First-principles data

When the neutral point defect Va_Sb in a sheet of MgSb2F8 (33-site supercell) is calculated with r2SCAN meta-GGA, the electron affinity is 7.61 eV.

When a neutral Ga vacancy (site 2 of 2) in ZnGa3Al12 (space group P4/mmm) (32-atom cell, from the pure elements) is calculated with SOGGA (remark: doubtful: it includes the strain energy of another functional's geometry), the formation energy is 0.75 eV.

We ran optB88-vdW on HfZr2SSe3Te2 (space group Cm) (remark: doubtful: it includes the strain energy of another functional's geometry) and found that its formation energy is -1.36 eV/atom.

When the intermetallic WMo8(1 0 0) surface (space group I4/mmm) (9.4 Å thick) is calculated with HISS, the calculated band gap is 0.00 eV.

We ran HSEsol+SOC on a film, in (10-10) orientation, of intermetallic AuGa (thickness ≈ 10 Å, In substituted for the outermost Ga) and found that its work function is 4.15 eV.

When Rh2BiTe3 (space group P-3) is calculated with DFT (PBEsol), the calculated gap between filled and empty levels is 0.000 eV.

In experiments on MnNi3 (Pm-3m), the ordered moment is 3.18 μB (powder, for Mn, ordered, W = 0.905, neutron diffraction). When L12 MnNi3 (space group Pm-3m) is calculated with PBEsol+SOC, the density of states within about 0.4 eV of the Fermi level is 1.180 states/eV per atom, the largest spin moment on one atom is 3.166 μB and the largest orbital moment on one atom, in size is 0.024 μB.

When NbAsO5 (space group P4/n) is calculated with r2SCAN meta-GGA, the calculated smallest direct gap is 3.878 eV.

We ran HSE06+D3(BJ) on the point defect P_Se (site 6 of 7) in Hf3Zr2Se7Te3 (space group P3m1) (1 out of 21) and found that its substitution energy is 1.69 eV.

When a neutral Sc vacancy (site 2 of 4) in Sc4InAl2N7 (space group Cm) (42-atom cell) is calculated with HSE06 hybrid DFT, the calculated widest gap near the Fermi level is 2.304 eV and the calculated gap between filled and empty levels is 0.000 eV.

We ran r²SCAN+D3(BJ)+SOC on the neutral point defect Va_Si (next to 6 Au and 3 Y) in yttrium gold silicide (YAuSi) (space group P31m) (27-site supercell) and found that its density of states within about 0.4 eV of the Fermi level is 0.270 states/eV per atom.

When the (0 1 0) surface of strontium tin sulfide (SrSnS2) (space group P2_1/m) (4.1 Å thick) is calculated with DFT (PBEsol), the electron affinity is 2.61 eV.

When the neutral point defect Cu_i in strontium calcium copper fluoride (SrCaCu2F8) (space group I-4) (24-site supercell) is calculated with HSE06 hybrid DFT, the calculated widest gap near the Fermi level is 2.056 eV, the calculated gap between filled and empty levels is 0.167 eV, the net spin moment of the cell is 3 μB and the largest spin moment on one atom is 0.834 μB.

We ran SevenNet-l3i5 (machine-learned potential) on yttrium scandium indium nitride (Y3ScIn2N6) (space group Pmmm) and found that its formation energy is -1.07 eV/atom.

We ran HSEsol on the intermetallic TiTa2Ru4Al(1 1 0) surface (space group P4/mmm) (10.9 Å thick) and found that its density of states within about 0.2 eV of the Fermi level is 0.335 states/eV per atom.

When Ag3AsS4 (space group I-42m) is calculated with r²SCAN+D3(BJ), the calculated widest gap near the Fermi level is 0.821 eV and the calculated gap between filled and empty levels is 0.821 eV.